Relaxed structures from a DFT study of Cd on Ga's site at the Ga core of the 90° Shockley partial in GaAs (F-43m)

They can include metastable forms and reference structures, such as a clean host or a free molecule. Learned potentials proposed many of the starting structures, and made any amorphous part.

The defect in the dipole's cell (As288CdGa287, charge -1), relaxed in r2SCAN:
576
Lattice="19.6274 -19.6999 0.0151 21.968 19.6999 -0.0305 0 0 16.0337" pbc="T T T"
As 20.444 -16.831 0.018
Ga 22.728 -16.001 0.02
As 15.677 -13.544 0.024
As 22.626 -13.547 0.01
Ga 17.993 -12.718 0.022
As 10.983 -10.27 0.028
As 17.965 -10.255 0.014
Ga 13.311 -9.425 0.004
Ga 20.283 -9.437 0.01
As 20.316 -6.978 0.007
Ga 8.588 -6.16 0.02
Ga 22.633 -6.154 0
Ga 29.464 -6.242 0.005
Ga 15.694 -6.139 0.003
As 8.501 -3.706 0.027
As 22.751 -3.696 -0.005
As 36.188 -3.727 0.029
Ga 3.826 -2.877 0.019
Ga 18.178 -2.864 -0.002
As 3.521 -0.416 0.043
As 38.165 -0.428 0.003
Ga 1.154 0.414 0.005
As 35.435 2.807 0.022
As 7.67 2.908 0.014
As 21.138 2.869 -0.007
As 14.371 3.02 0.007
Ga 23.476 3.698 -0.013
Ga 37.737 3.69 0.01
Ga 16.653 3.767 0.011
As 30.606 6.089 0.022
As 16.72 6.202 0.008
As 23.584 6.154 -0.006
Ga 32.947 6.933 0.014
Ga 12.155 7.02 -0.01
Ga 19.013 7.007 -0.001
Ga 25.918 6.959 -0.003
As 12.14 9.443 -0.012
As 25.946 9.421 -0.002
As 19.027 9.453 0.002
Ga 14.437 10.244 0.022
Ga 28.272 10.234 0.009
Ga 21.326 10.271 -0.005
As 21.285 12.725 -0.006
As 28.241 12.699 -0.001
Ga 16.667 13.532 0.006
Ga 23.588 13.541 -0.009
As 23.487 15.998 -0.016
Ga 18.824 16.819 -0.002
Ga 31.74 -3 0.105
Ga 35.801 0.331 0.083
Ga 7.937 0.445 0.133
Ga 30.6 3.598 0.061
As 14.396 12.676 0.054
Ga 13.859 0.642 0.294
As 32.208 -0.685 0.422
Ga 11.666 0.624 1.452
As 12.263 -3.611 1.896
As 28.738 -0.482 1.938
Ga 24.316 0.418 1.927
As 10.987 2.959 1.94
As 16.985 -16.828 2.03
Ga 19.281 -15.994 2.026
As 19.173 -13.539 2.019
As 26.052 -13.494 1.997
Ga 14.469 -12.758 2.03
Ga 21.474 -12.718 2.014
As 14.466 -10.27 2.016
As 21.436 -10.263 2.01
As 28.305 -10.223 1.998
Ga 30.622 -9.476 2.003
Ga 9.819 -9.41 2.035
Ga 16.796 -9.436 2.02
Ga 23.736 -9.436 2.007
As 30.61 -7.058 1.997
As 16.834 -6.965 2.021
As 23.757 -6.986 2.004
As 9.83 -6.917 2.021
Ga 19.17 -6.151 2.013
Ga 26.061 -6.174 1.995
Ga 12.185 -6.086 1.965
As 5.026 -3.683 2.035
As 19.294 -3.69 2.014
As 26.145 -3.723 1.991
Ga 21.633 -2.859 1.998
Ga 28.451 -2.934 1.984
Ga 14.695 -2.81 1.988
Ga 35.09 -2.824 2.041
As 21.951 -0.411 1.979
Ga 17.498 0.417 2.031
Ga 39.309 0.415 1.984
As 4.244 2.875 2.01
As 17.726 2.875 2.01
As 24.638 2.865 1.981
Ga 34.182 3.528 2.041
Ga 20.029 3.704 2.004
Ga 27.02 3.65 1.984
Ga 6.493 3.768 1.982
Ga 13.232 3.845 1.986
As 34.108 6.046 2.011
As 27.093 6.125 1.994
As 20.133 6.16 2.002
As 13.283 6.26 2.01
Ga 29.445 6.922 2.033
Ga 15.587 7.01 2.011
Ga 22.443 6.986 2
Ga 8.7 7.058 1.975
As 15.586 9.443 2.019
As 22.475 9.444 2.001
As 29.465 9.414 2.013
Ga 17.874 10.268 2.005
Ga 24.79 10.263 2.001
As 17.829 12.712 2.003
As 24.761 12.725 1.999
Ga 20.117 13.537 1.998
Ga 27.078 13.553 2.005
As 20.009 15.984 1.989
Ga 22.288 16.815 1.984
As 22.01 19.275 1.97
Ga 32.886 -6.217 2.087
As 32.853 -3.796 2.13
Ga 7.342 -2.807 2.063
As 15.208 -0.395 2.06
As 34.636 -0.439 2.069
Ga 4.633 0.427 2.077
As 31.728 2.727 2.091
As 6.992 -0.349 2.211
Ga 31.049 0.324 2.265
As 11.815 -0.373 3.72
Ga 11.199 -2.76 3.932
Ga 27.633 0.386 3.902
Ga 35.962 0.379 3.896
As 20.439 -16.826 4.033
Ga 22.724 -15.991 4.029
As 15.694 -13.54 4.027
As 22.619 -13.541 4.021
Ga 18.006 -12.714 4.023
Ga 24.906 -12.711 4.013
As 10.984 -10.279 4.031
As 17.974 -10.255 4.019
As 24.865 -10.267 4.011
Ga 27.156 -9.451 4.004
Ga 13.307 -9.409 4.017
Ga 20.289 -9.437 4.015
As 20.32 -6.98 4.013
As 27.155 -7.026 4.003
As 13.328 -6.921 4
Ga 29.467 -6.309 3.995
Ga 22.633 -6.153 4.007
Ga 15.679 -6.116 4.027
Ga 8.674 -6.015 4.026
As 29.468 -3.902 3.973
As 22.745 -3.699 4.003
As 36.24 -3.734 4.01
As 15.778 -3.647 4.038
As 8.705 -3.5 4.028
Ga 3.778 -2.886 4.023
Ga 25.062 -2.877 3.993
Ga 18.158 -2.849 4.021
As 3.435 -0.43 4.017
As 25.324 -0.426 3.976
As 38.292 -0.427 4.025
Ga 1.125 0.418 4.01
Ga 20.862 0.422 4.018
As 28.154 2.811 4.01
As 35.465 2.827 4.035
As 14.302 2.88 3.969
As 21.159 2.873 4.002
As 7.586 3.007 3.997
Ga 16.596 3.697 4.007
Ga 23.495 3.699 3.989
Ga 37.762 3.701 4.003
Ga 9.865 3.832 3.95
As 16.689 6.151 4.011
As 23.601 6.162 3.997
As 9.853 6.259 3.956
Ga 32.947 6.923 4.011
Ga 12.146 7.042 4.008
Ga 18.989 6.975 4.005
Ga 25.934 6.978 3.994
As 19.012 9.426 4.004
As 25.973 9.45 3.999
As 12.136 9.464 4.007
Ga 14.443 10.235 4.025
Ga 21.311 10.254 4.004
Ga 28.305 10.286 4.007
As 14.421 12.662 4.045
As 21.27 12.707 4.003
As 28.309 12.774 4
Ga 16.691 13.527 4.013
Ga 23.57 13.526 4.001
As 23.455 15.98 3.995
Ga 18.874 16.819 4.005
As 18.516 -0.406 4.075
Ga 14.103 0.407 4.075
Ga 30.596 3.565 4.089
As 30.606 6.066 4.057
Ga 31.696 -3.028 4.15
Ga 8.087 0.615 4.259
As 31.221 -0.628 4.63
Ga 10.314 0.609 5.325
As 28.904 -0.604 5.734
As 34.896 -0.45 5.927
As 10.95 2.931 5.918
As 16.981 -16.823 6.048
Ga 19.279 -15.99 6.042
As 19.169 -13.535 6.034
As 26.05 -13.494 6.028
Ga 14.514 -12.715 6.029
Ga 21.471 -12.715 6.027
As 21.433 -10.26 6.024
As 14.489 -10.247 6.016
As 28.312 -10.238 6.002
Ga 30.616 -9.457 6.024
Ga 9.82 -9.412 6.03
Ga 16.815 -9.427 6.023
Ga 23.734 -9.435 6.014
As 16.85 -6.966 6.018
As 23.756 -6.986 6.014
As 30.611 -7.032 6.021
As 9.83 -6.917 6.026
Ga 19.181 -6.152 6.018
Ga 26.061 -6.183 6.008
Ga 12.175 -6.068 6.018
As 5 -3.71 6.014
As 19.304 -3.696 6.016
As 26.137 -3.74 6.001
As 12.232 -3.578 6.019
Ga 28.443 -2.996 5.955
Ga 21.64 -2.864 6.01
Ga 35.106 -2.912 6.008
Ga 7.302 -2.82 6.002
As 6.748 -0.405 6.044
As 21.955 -0.416 6.022
Ga 4.472 0.419 6.04
Ga 24.275 0.435 5.992
Ga 39.359 0.429 6.017
As 4.236 2.88 6.019
As 17.707 2.871 6.014
As 24.621 2.878 6.002
Ga 13.243 3.727 5.977
Ga 20.023 3.694 6.004
Ga 26.987 3.687 5.985
Ga 34.267 3.678 6.033
Ga 6.494 3.768 6.014
As 34.162 6.143 6.02
As 13.264 6.175 5.992
As 20.127 6.153 6.008
As 27.081 6.15 6.005
Ga 29.432 6.949 6.03
Ga 8.711 7.029 5.969
Ga 15.562 6.978 6.012
Ga 22.441 6.975 6.001
As 15.576 9.418 6.024
As 22.471 9.433 6.006
As 29.46 9.432 6.015
Ga 17.871 10.239 6.009
Ga 24.787 10.248 6.003
As 17.837 12.682 6.005
As 24.751 12.708 6.002
Ga 20.12 13.525 6.013
Ga 27.066 13.533 5.996
As 20.019 15.975 6.012
Ga 22.296 16.815 6.009
As 22.048 19.279 6.018
Ga 32.909 -6.256 6.065
As 32.883 -3.828 6.109
Ga 14.644 -2.786 6.066
Ga 17.346 0.425 6.081
As 31.935 2.802 6.11
As 14.967 -0.338 6.21
Ga 32.63 0.414 6.334
As 10.179 -0.406 7.604
Ga 27.876 0.405 7.842
Ga 10.817 -2.795 7.921
As 25.475 -0.418 7.926
Ga 35.942 0.373 7.936
Ga 9.884 3.803 7.923
As 20.447 -16.824 8.05
Ga 22.729 -15.987 8.034
As 15.684 -13.537 8.043
As 22.63 -13.533 8.032
Ga 18.001 -12.712 8.04
Ga 24.91 -12.675 8.021
As 10.982 -10.266 8.04
As 17.969 -10.251 8.034
As 24.883 -10.233 8.021
Ga 13.315 -9.432 8.021
Ga 20.286 -9.432 8.029
Ga 27.185 -9.423 8.006
As 13.355 -6.959 7.997
As 20.319 -6.974 8.028
As 27.203 -6.979 8.01
Ga 22.636 -6.15 8.019
Ga 29.511 -6.185 8.018
Ga 8.595 -6.144 8.028
Ga 15.698 -6.144 8.026
As 36.232 -3.781 8.008
As 8.506 -3.683 8.015
As 15.821 -3.686 8.026
As 22.755 -3.692 8.014
As 29.567 -3.734 8
Ga 3.808 -2.891 8.034
Ga 18.179 -2.867 8.025
Ga 25.076 -2.858 7.996
As 18.509 -0.421 8.046
As 38.255 -0.434 8.011
Ga 7.91 0.423 7.992
Ga 20.835 0.424 8.015
As 28.191 2.845 7.963
As 35.457 2.818 8.037
As 7.646 2.891 7.989
As 21.138 2.872 8.016
As 14.375 3.009 8.009
Ga 23.476 3.702 8.006
Ga 37.764 3.702 8.028
Ga 16.655 3.764 8.015
As 30.607 6.089 8.029
As 9.846 6.228 7.963
As 16.715 6.198 8.018
As 23.584 6.158 8.012
Ga 32.944 6.943 8.017
Ga 12.148 7 7.989
Ga 19.009 7.001 8.013
Ga 25.918 6.962 8.012
As 12.138 9.426 7.996
As 19.022 9.447 8.019
As 25.948 9.425 8.013
Ga 14.436 10.223 8.029
Ga 28.275 10.241 8.019
Ga 21.323 10.261 8.014
As 21.281 12.712 8.017
As 28.245 12.707 8.007
Ga 16.692 13.482 8.008
Ga 23.583 13.528 8.011
As 23.476 15.983 8.013
Ga 18.856 16.801 8.014
As 3.453 -0.435 8.076
Ga 1.135 0.42 8.073
Ga 30.608 3.596 8.06
As 14.407 12.656 8.059
Ga 31.887 -3.008 8.171
Ga 13.904 0.626 8.261
As 32.453 -0.621 8.641
Ga 11.638 0.639 9.218
As 34.698 -0.605 9.8
As 12.231 -3.594 9.877
As 28.758 -0.468 9.91
Ga 24.316 0.422 9.946
As 11.003 2.948 9.889
As 19.173 -13.535 10.042
As 26.058 -13.507 10.013
Ga 14.469 -12.755 10.045
Ga 21.475 -12.713 10.034
As 14.464 -10.269 10.036
As 21.439 -10.259 10.029
As 28.309 -10.249 10.006
Ga 30.619 -9.493 10.01
Ga 9.817 -9.413 10.045
Ga 16.796 -9.437 10.04
Ga 23.741 -9.432 10.026
As 30.605 -7.073 10.009
As 16.833 -6.967 10.045
As 23.767 -6.981 10.02
As 9.829 -6.922 10.027
Ga 19.169 -6.153 10.033
Ga 26.072 -6.166 10.01
Ga 12.177 -6.074 9.963
As 5.01 -3.709 10.046
As 19.292 -3.692 10.039
As 26.16 -3.713 9.998
Ga 35.106 -3.02 10.027
Ga 21.631 -2.859 10.015
Ga 28.469 -2.924 9.998
Ga 14.663 -2.812 10.005
As 21.955 -0.411 10.008
Ga 39.281 0.422 10.038
As 4.256 2.877 10.026
As 17.706 2.875 10.028
As 24.637 2.868 9.998
Ga 34.157 3.555 10.029
Ga 20.016 3.701 10.024
Ga 27.019 3.65 10
Ga 6.512 3.754 9.964
Ga 13.242 3.845 9.986
As 27.091 6.124 10.009
As 34.102 6.062 10.018
As 20.125 6.157 10.021
As 13.28 6.258 10.015
Ga 29.441 6.927 10.04
Ga 8.714 7.024 9.967
Ga 15.586 7.003 10.024
Ga 22.438 6.98 10.018
As 15.586 9.433 10.032
As 22.47 9.437 10.021
As 29.462 9.416 10.023
Ga 17.875 10.258 10.026
Ga 24.786 10.252 10.018
As 17.829 12.703 10.03
As 24.754 12.712 10.019
Ga 20.116 13.528 10.022
Ga 27.071 13.53 10.018
As 20.006 15.979 10.023
Ga 22.286 16.812 10.015
As 21.981 19.272 10.031
As 16.991 -16.822 10.056
Ga 19.29 -15.988 10.052
Ga 32.894 -6.297 10.105
Ga 7.337 -2.896 10.067
As 6.943 -0.432 10.054
As 15.139 -0.392 10.106
Ga 4.572 0.425 10.056
Ga 17.448 0.421 10.068
As 31.707 2.759 10.115
As 32.857 -3.876 10.197
Ga 31.031 0.367 10.345
As 11.516 -0.354 11.531
Ga 11.162 -2.757 11.915
Ga 27.658 0.377 11.912
Ga 9.972 3.796 11.946
Ga 22.738 -15.991 12.047
As 15.675 -13.552 12.045
As 22.623 -13.544 12.039
Ga 17.993 -12.724 12.042
Ga 24.913 -12.723 12.03
As 10.981 -10.276 12.045
As 17.967 -10.263 12.038
As 24.868 -10.279 12.026
Ga 27.161 -9.471 12.014
Ga 13.301 -9.398 12.032
Ga 20.284 -9.443 12.032
As 20.32 -6.986 12.029
As 27.153 -7.042 12.014
As 13.317 -6.905 12.009
Ga 29.463 -6.325 12.013
Ga 22.633 -6.156 12.021
Ga 8.667 -6.058 12.039
Ga 15.671 -6.109 12.045
As 29.451 -3.916 11.987
As 22.747 -3.701 12.013
As 8.699 -3.552 12.028
Ga 3.791 -2.898 12.045
Ga 25.062 -2.876 11.999
Ga 18.142 -2.847 12.039
As 3.465 -0.436 12.05
As 25.342 -0.426 11.981
As 38.074 -0.431 11.975
Ga 13.887 0.411 12.047
Ga 20.846 0.421 12.039
Ga 35.674 0.394 11.994
As 28.152 2.811 12.025
As 35.414 2.847 12.028
As 14.258 2.884 11.992
As 21.149 2.87 12.02
As 7.65 3.03 12.014
Ga 16.568 3.689 12.024
Ga 23.489 3.694 12.009
Ga 37.748 3.686 12.017
As 16.68 6.148 12.03
As 9.854 6.228 11.96
As 23.596 6.156 12.015
Ga 32.943 6.928 12.03
Ga 12.147 7.033 12.018
Ga 18.981 6.972 12.024
Ga 25.931 6.968 12.013
As 19.008 9.427 12.029
As 25.969 9.439 12.017
As 12.131 9.454 12.018
Ga 14.444 10.209 12.044
Ga 21.309 10.252 12.024
Ga 28.3 10.271 12.024
As 21.269 12.708 12.027
As 28.3 12.755 12.015
Ga 16.679 13.51 12.041
Ga 23.571 13.524 12.021
As 23.46 15.981 12.02
Ga 18.836 16.818 12.02
As 20.452 -16.828 12.054
As 36.211 -3.743 12.072
As 15.758 -3.64 12.057
As 18.487 -0.402 12.099
Ga 1.128 0.416 12.05
Ga 7.644 0.642 12.067
Ga 30.574 3.604 12.113
As 30.595 6.091 12.069
As 14.418 12.63 12.076
Ga 31.673 -3.044 12.188
As 31.144 -0.643 12.606
As 28.869 -0.638 13.766
Cd 10.79 0.569 13.788
As 19.159 -13.546 14.049
As 26.063 -13.509 14.042
Ga 21.463 -12.726 14.044
As 21.427 -10.271 14.039
As 28.31 -10.259 14.015
As 14.482 -10.244 14.031
Ga 30.613 -9.473 14.039
Ga 16.81 -9.428 14.039
Ga 23.727 -9.447 14.027
As 30.594 -7.054 14.04
As 16.846 -6.966 14.032
As 23.745 -6.999 14.026
As 9.825 -6.926 14.047
Ga 19.179 -6.153 14.032
Ga 26.049 -6.202 14.019
Ga 12.163 -6.052 14.027
As 26.106 -3.758 14.009
As 5.02 -3.707 14.037
As 19.304 -3.698 14.025
As 12.195 -3.554 14.031
Ga 28.408 -3.035 13.975
Ga 7.35 -2.886 14.014
Ga 21.642 -2.866 14.021
As 21.968 -0.42 14.027
As 34.716 -0.446 14.04
Ga 4.562 0.425 14.042
Ga 24.294 0.427 14.006
Ga 39.215 0.41 14.009
As 4.263 2.877 14.033
As 17.685 2.872 14.032
As 24.621 2.872 14.018
As 10.994 3.106 14.007
Ga 20.01 3.69 14.02
Ga 26.987 3.678 14.008
Ga 13.284 3.813 14.016
As 27.081 6.143 14.024
As 34.153 6.139 14.035
As 13.292 6.239 14.017
As 20.123 6.151 14.026
Ga 8.725 7.009 13.987
Ga 15.587 7.01 14.037
Ga 22.439 6.973 14.019
As 22.472 9.432 14.024
As 29.458 9.43 14.037
Ga 24.789 10.247 14.021
Ga 17.876 10.264 14.033
As 17.829 12.708 14.043
As 24.757 12.71 14.02
Ga 20.112 13.545 14.028
Ga 27.075 13.529 14.017
As 20.001 15.998 14.028
Ga 22.284 16.824 14.022
As 21.966 19.281 14.008
As 16.959 -16.829 14.057
Ga 19.268 -16.003 14.053
Ga 14.503 -12.715 14.05
Ga 9.82 -9.419 14.052
Ga 32.89 -6.275 14.084
As 32.834 -3.859 14.138
Ga 35.036 -2.897 14.063
Ga 14.608 -2.771 14.079
As 6.926 -0.421 14.098
Ga 17.267 0.431 14.082
As 31.89 2.837 14.116
Ga 34.23 3.67 14.069
Ga 6.521 3.753 14.07
Ga 29.429 6.951 14.057
As 15.588 9.441 14.053
As 14.842 -0.312 14.197
Ga 32.388 0.428 14.366
As 25.484 -0.427 15.949
Ga 27.89 0.392 15.886
Ga 24.905 -12.691 16.037
As 24.868 -10.253 16.032
Ga 27.167 -9.452 16.019
As 27.165 -7.019 16.025
As 13.347 -6.947 16.01
As 29.476 -3.82 16.013
As 15.817 -3.679 16.025
Ga 10.825 -2.864 16.013
Ga 25.073 -2.866 16.017
As 10.168 -0.504 16.006
As 18.501 -0.418 16.02
Ga 20.834 0.421 16.009
As 28.19 2.837 15.987
Ga 9.898 3.86 16.013
As 9.845 6.273 16.016
